{"compound": "orthorhombic SrLaCuTe2S", "space_group": "Cmcm", "method": "r2SCAN and r2SCAN+rVV10", "static dielectric constant κ": 16.8}
{"compound": "monoclinic Fe2C2N3H3F5", "space_group": "C2/c", "method": "r2SCAN+U and HSE06", "static dielectric constant κ": 6.3}
{"compound": "CdGaPS", "space_group": "R3m", "method": "r2SCAN meta-GGA", "static dielectric constant κ": 10.5}
{"compound": "rhombohedral TbH2Br", "space_group": "R-3m", "method": "r2SCAN and r2SCAN+rVV10", "static dielectric constant κ": 9.8}
{"compound": "monoclinic Tl2Mn(SO4)2·6H2O", "space_group": "P2_1/c", "method": "r2SCAN+U+rVV10 and HSE06", "static dielectric constant κ": 8.2}
{"compound": "spiroffite (Mn2Te3O8)", "method": "r2SCAN+U and HSE06", "static dielectric constant κ": 16.7}
{"compound": "hexagonal Na6MnTe4", "space_group": "P6_3mc", "method": "r2SCAN+rVV10 and HSE06", "static dielectric constant κ": 8.8}
{"compound": "orthorhombic SrCaPb", "space_group": "Pnma", "method": "r2SCAN meta-GGA", "static dielectric constant κ": 24.1}
{"compound": "rhombohedral rhodium sulphate (Rh2(SO4)3)", "space_group": "R-3", "method": "r2SCAN meta-GGA", "static dielectric constant κ": 7.0}
{"compound": "tetragonal Na2PdH4", "space_group": "I4/mmm", "method": "r2SCAN meta-GGA", "static dielectric constant κ": 6.6}
{"compound": "Ba2MgSb2", "space_group": "Cmc21", "method": "r2SCAN and r2SCAN+rVV10", "static dielectric constant κ": 14.8}
{"compound": "hexagonal NaY3SiS7", "space_group": "P6_3", "method": "r2SCAN meta-GGA", "static dielectric constant κ": 15.7}
{"compound": "rhombohedral GeTa3(PO4)6", "space_group": "R3", "method": "PBEsol+U", "static dielectric constant κ": 10.2}
{"compound": "BaSrSiO4", "space_group": "P212121", "method": "r2SCAN meta-GGA", "static dielectric constant κ": 13.1}
{"compound": "SrP8N14", "space_group": "Cmcm", "method": "r2SCAN meta-GGA", "static dielectric constant κ": 8.7}
{"compound": "orthorhombic YBiO3", "space_group": "Pnma", "method": "r2SCAN meta-GGA", "static dielectric constant κ": 27.8}
{"compound": "rhombohedral CaMgTi2O6", "space_group": "R3", "method": "r2SCAN meta-GGA", "static dielectric constant κ": 18.6}
{"compound": "monoclinic Na(N2H4)2(BH4)", "space_group": "Cc", "method": "r2SCAN meta-GGA", "static dielectric constant κ": 4.7}
{"compound": "BiAsO4", "space_group": "P21/c", "method": "r2SCAN meta-GGA", "static dielectric constant κ": 42.4}
{"compound": "CdBeO2", "space_group": "I-42d", "method": "r2SCAN meta-GGA", "static dielectric constant κ": 11.5}
{"compound": "Mg(VO)2(PO4)2", "space_group": "P21/c", "method": "r2SCAN+U and HSE06", "static dielectric constant κ": 8.7}
{"compound": "hexagonal Rb3W2Cl9", "space_group": "P6_3/mmc", "method": "r2SCAN+U+rVV10 and HSE06", "static dielectric constant κ": 6.0}
{"compound": "tetragonal Cs2Cu2TiSe4", "space_group": "P4_2/mcm", "method": "r2SCAN and r2SCAN+rVV10", "static dielectric constant κ": 8.0}
{"compound": "orthorhombic CsTbCdSe3", "space_group": "Cmcm", "method": "r2SCAN and r2SCAN+rVV10", "static dielectric constant κ": 11.4}